{"compound": "cubic Ti3Mn3C", "space_group": "Fd-3m", "method": "r2SCAN meta-GGA", "G [GPa]": 102, "E [GPa]": 222}
{"compound": "Ba2V3(PF6)F18", "space_group": "R-3", "method": "HSE06 hybrid DFT", "magnetic moment per atom [μB/atom]": 0.0}
{"compound": "rhombohedral Sc3MoO6", "space_group": "R-3", "method": "r2SCAN+U", "mass per unit volume [g/cm³]": 4.50, "E_hull (compound itself excluded from the hull) [meV/atom]": 18}
{"compound": "CaScSi3O8(OH)", "space_group": "P-1", "method": "r2SCAN meta-GGA", "mass per unit volume [g/cm³]": 3.02, "E_hull (compound itself excluded from the hull) [meV/atom]": -3, "energy of cohesion [eV per atom]": 6.25}
{"compound": "tetragonal triiron nitride", "space_group": "P4mm", "method": "r2SCAN meta-GGA", "formation energy per atom [eV per atom]": 0.3}
{"compound": "Cr2Ge", "space_group": "I4/mmm", "method": "r2SCAN meta-GGA", "magnetic moment per atom [μB/atom]": 0.0}
{"compound": "triclinic Sr3MoTe5", "space_group": "P-1", "method": "r2SCAN meta-GGA", "magnetic moment per atom [μB/atom]": 0.0}
{"compound": "Y2Ni2S5", "space_group": "Cmc21", "method": "r2SCAN+rVV10", "theoretical lowest direct bandgap [eV]": 0.46}
{"compound": "LaCu3AlTc3O12", "space_group": "P21/m", "method": "r2SCAN+U", "energy lowering from the trial's own spin structure to the most stable one found, whether collinear or non-collinear [meV per magnetic atom]": 11.3, "energy lowering due to spin noncollinearity with the structure frozen [meV per magnetic atom]": 11.7, "angle between moments on the nearest non-collinearly aligned neighbours [deg]": 134, "noncollinear (NCL) energy gain ΔE vs. the lowest collinear (CL) state [meV per magnetic atom]": 11.3, "E(lowest coplanar or collinear) − E(noncoplanar) [meV per magnetic atom]": 0.0, "stabilization energy of the lowest collinear or noncollinear state relative to the ferromagnet [meV per magnetic atom]": 177}
{"compound": "orthorhombic AgNiO3", "space_group": "Cmmm", "method": "r2SCAN, from the Fermi surface", "direction-averaged plasma frequency [eV]": 1.90}
{"compound": "Ga9As8N", "space_group": "P1", "method": "r2SCAN meta-GGA", "magnetic moment per atom [μB/atom]": 0.0}
{"compound": "orthorhombic BaZn3O4", "space_group": "Pnma", "method": "r2SCAN meta-GGA", "formation energy per atom [eV per atom]": -1.9}